Simulation summary

formula	symmetry	case	functional	work function φ [eV]
C15 TmAl2	-	(111) surface, top layer 3 Al, then Tm	r²SCAN	4.4
tetragonal Zr2Cu	-	(001) surface, top layer Zr, then Cu	r²SCAN	3.9
intermetallic YSc6Zr	No. 187	(10-11) surface, top layer 2 Sc, then 2 Sc and ScZr	r²SCAN	3.0
NiV4S8	C2/m	(001) surface, ending in 2 S over V	r²SCAN	5.7
LiCaSi2	Pnma	(001) surface, ending in Si over Li	r²SCAN	3.6
B13 C2	No. 166	(0001) surface, top layer 3 B, then C	r²SCAN	4.9
hafnium ruthenium antimonide (Hf2Ru3Sb2)	No. 160	(01-12) surface, top layer Ru, then 2 Hf	r²SCAN	4.0
orthorhombic perovskite CaIrO3	-	(010) surface, top layer O, then Ir	r²SCAN	5.4
copper beryllium tin selenide (Cu2BeSnSe4)	No. 82	(103) surface, top layer Sn, then Se	r²SCAN	4.9
cubic LaTiO3	No. 221	(310) surface, top layer LaTiO, then 2 O	r²SCAN	2.3
MnCu4Sn	F-43m	(110) surface, ending in half a plane of Cu over MnCu2Sn	r²SCAN	4.3
intermetallic YV6Sn6	No. 191	(0001) surface, top layer 2 Sn, then Sn	r²SCAN	4.7